DFT results

formula	space group	case	method	remark	result	experiment
Y3ZrH8	Pm-3m	-	DFT-r2SCAN	-	H2 release energy 1.84 eV per molecule; weight fraction released as H2 in the first step 0.28 %	-
SrMgAsF	P4/nmm	-	DFT-HSE06	-	calculated direct band gap 2.15 eV; calculated band gap including spin-orbit coupling 2.05 eV	-
CsAl(PO4)F	P3	-	HSEsol	-	calculated band gap Eg 6.68 eV	-
wurtsalt ZnZrN2	-	-	QSGW	-	calculated band gap Eg 3.69 eV	-
Ge5OSe4	P21/c	-	DFT-r2SCAN	-	calculated band gap Eg 1.17 eV	-
Ta3AgSi	P4/mbm	-	DFT-r2SCAN	-	cell volume per atom 16.8 Å³ per atom	-
NiTiB6N6F6	P312	-	DFT-r2SCAN	-	modulus of rigidity 54 GPa; E-modulus 132 GPa	-
SnIr2O7	C2/c	-	HSE06+D3	-	calculated band gap Eg 0.40 eV	-
MgZn2BeTe4	I-4	(102) slab	DFT-r2SCAN	-	γ_surf 0.34 J m-2	-
PtIrBr7	C222_1	-	r²SCAN+rVV10	-	cell volume per atom 26.2 Å³ per atom	-
Ba2(VO)3(PF6)F12	R32	-	DFT-HSE06	-	magnetic moment 0.00 μB/atom	-
NiFe2O4	I212121	-	r²SCAN+U	-	max. atomic moment 3.97 μB; magnetisation μ0M 0.32 T; E(lowest non-FM order) − E(FM) -185.4 meV per magnetic atom	NiFe2O4 (inverse spinel, Fd-3m): ordered moment 4.73 μB (for Fe, octahedral B site, neutron diffraction); NiFe2O4 (spinel, Fd-3m): saturation magnetisation 0.339 T (290 K)
BaGeIrO6	P-31c	-	DFT-r2SCAN	-	spin-spiral stabilization energy relative to the most stable collinear configuration 3.7 meV per magnetic atom; spin-spiral rotation angle per unit length 470 ° per nm; real-space periodicity of the spiral magnetic order 8 Å; deviation from collinearity of the nearest mutually rotated spins in the spin spiral 60 deg	-
AgAuRu2Se5	Cm	-	r²SCAN+rVV10	-	cell volume per atom 19.4 Å³ per atom	-
Mn2Ni3Ge2	P-4m2	-	DFT-r2SCAN	-	cell volume per atom 13.1 Å³ per atom	-
LiCa2NiN2	P4_2/mnm	-	DFT-PBEsol	-	incompressibility 83 GPa	-
Ag2ScRuO5	P2_1/c	-	DFT-r2SCAN	-	mass per unit volume 6.28 g cm⁻³; formation energy ΔEcp relative to the most competing phases 46 meV/atom; energy of cohesion 4.87 eV atom⁻¹	-
L21 Pd2MnAl	-	-	DFT-r2SCAN	-	mass per unit volume 8.41 g cm⁻³; formation energy ΔEcp relative to the most competing phases 17 meV/atom; energy of cohesion 4.47 eV atom⁻¹; N(EF) 0.41 per eV per atom	-
K4AgCuSiF12	Immm	-	r²SCAN+U+rVV10	-	magnetic moment 0.00 μB/atom	-
Ti3NiN	Cmcm	-	DFT-r2SCAN	-	calculated band gap Eg 0.00 eV	-
PdAl2O4	P2/m	-	r²SCAN+rVV10	-	cell volume per atom 10.2 Å³ per atom	-
CuCdO2	C2/m	-	PBEsol with ACBN0's U's	-	mean ACBN0 U_p of the most electronegative anion 3.3 eV	-
CaMnO2	I-42d	-	DFT-HSE06	-	calculated band gap Eg 2.82 eV	-
BaAl2Ge	C2/m	-	DFT-r2SCAN	-	cell volume per atom 25.6 Å³ per atom	-
Co3Sn3As4	P2_1/c	-	r²SCAN+rVV10	the magnetic order is undecided	magnetic moment 0.02 μB/atom	-
Tc2OBr2Cl4	C2/m	-	DFT-HSE06	-	calculated band gap Eg 1.65 eV	-
Cu2Be2O5	P1	-	DFT-r2SCAN	-	mass per unit volume 4.30 g cm⁻³; formation energy ΔEcp relative to the most competing phases 43 meV/atom; energy of cohesion 4.92 eV atom⁻¹; N(EF) 0.09 per eV per atom	-
Hf2GeO6	I4_1/a	-	DFT-r2SCAN	-	E_form -3.13 eV atom⁻¹	-
KLaNiN2	Pmmn	-	DFT-r2SCAN	the magnetic order is undecided	magnetic moment 0.00 μB/atom	-
CrMnIr4	Pmmn	-	DFT-PBEsol	-	mass per unit volume 18.36 g cm⁻³; formation energy ΔEcp relative to the most competing phases 113 meV/atom; N(EF) 0.93 per eV per atom	-
Zr2SiO6	C2/c	-	DFT-r2SCAN	-	cell volume per atom 10.4 Å³ per atom	-
InAl3O6	R3	-	DFT-r2SCAN	-	E_form -2.88 eV atom⁻¹	-